DFT-LDA predicts that Ti2CrIr2NiIn2 (space group P-4m2) has an atomic volume of 15 Å^3/atom.